{"compound": "orthorhombic GeS2", "space_group": "Fdd2, No. 43", "system": "B_Ge defect (site 1 of 2), 1-in-12 replacement", "method": "PBEsol", "net spin moment of the cell [μB]": 1, "largest spin moment on one atom [μB]": 0.155}
{"compound": "tetragonal Mg2AgInS4", "space_group": "I-42m, No. 121", "system": "Sb_Mg defect, 1-in-10 replacement", "method": "PBEsol", "remark": "doubtful", "net spin moment of the cell [μB]": 0.249, "largest spin moment on one atom [μB]": 0.061}
{"compound": "orthorhombic Sr2Fe3O3S2", "space_group": "Pbam, No. 55", "system": "neutral Va_Sr defect, periodic cell with 40 atoms", "method": "HSE03", "net spin moment of the cell [μB]": 50, "largest spin moment on one atom [μB]": 3.750}
{"compound": "trigonal BaRhBiO6", "space_group": "P312, No. 149", "system": "neutral Rh_i defect, periodic cell with 27 atoms", "method": "r2SCAN", "net spin moment of the cell [μB]": 3, "largest spin moment on one atom [μB]": 0.549}
{"compound": "tetragonal VNbMo2O10", "space_group": "P4mm, No. 99", "system": "neutral Va_Mo defect, periodic cell with 28 atoms", "method": "HISS", "net spin moment of the cell [μB]": 2, "largest spin moment on one atom [μB]": 0.437}
{"compound": "cubic Laves phase YCo2", "system": "Ta_Y defect, 1-in-8 replacement", "method": "r2SCAN", "remark": "doubtful: two programs disagree under PBEsol", "net spin moment of the cell [μB]": 15.46}
{"compound": "CsNiC2N2Cl", "space_group": "I4/mmm", "system": "Au substituting for Ni (next to 4 C), 1 in 4", "method": "r2SCAN", "remark": "doubtful", "net spin moment of the cell [μB]": 3.001}
{"compound": "orthorhombic Ti2Pd2InSb", "space_group": "Fdd2, No. 43", "system": "neutral Ti_i defect, periodic cell with 24 atoms", "method": "PBEsol", "remark": "doubtful: the moment doesn't fit the electron count, so bands are partly filled on this k-mesh", "net spin moment of the cell [μB]": 3.365, "largest spin moment on one atom [μB]": 1.218}